Computed values

FeAsF6 [R-3] / MACE-MPA-0 (machine-learned potential) (remark: not the ground state; doubtful: it relaxed to a cell whose proportions differ from the given one's by over 8%) / V/N 16 Å³ per atom